{"compound": "Os2Al3", "space_group": "I4/mmm", "system": "freestanding 2.83-nm-thick (001)-oriented thin film, 20 atomic layers, both faces Al-terminated and cut 1.26 Å above the next Os layer", "method": "r2SCAN meta-GGA", "relaxed d_1,2 (top layer = 1) [Å]": 1.163, "relaxed d_2,3 (top layer = 1) [Å]": 1.557, "relaxed d_3,4 (top layer = 1) [Å]": 1.488}
{"compound": "CuAl2", "space_group": "I4/mcm", "system": "freestanding 0.75-nm-thick (101)-oriented thin film, 12 atomic layers, both faces Al-terminated and cut 0.34 Å above the next Cu layer, with 4.3 O atoms/nm² adsorbed in an ordered layer on the top face", "method": "r2SCAN meta-GGA", "relaxed d_1,2 (top layer = 1) [Å]": 0.279, "relaxed interlayer spacing d_2,3 (layers numbered from the top, negative as they have exchanged places) [Å]": -0.006, "relaxed d_3,4 (top layer = 1) [Å]": 1.545}